Calculated properties

1. monoclinic W6TaHf2 (space group C2/m, #12): r2SCAN meta-GGA density 17.78 g/cm³, mean distance to the nearest neighbour 2.760 Å, lattice constant a 13.34 Å, lattice constant b 4.553 Å, lattice constant c 5.394 Å, β of the conventional cell 110.6 °